DFT results

According to HSE12, the (100) surface of Nb6WPd (space group I4/mmm) (4.6 Å film) has a density of states within about 0.2 eV of the Fermi energy of 0.898 states/eV per atom.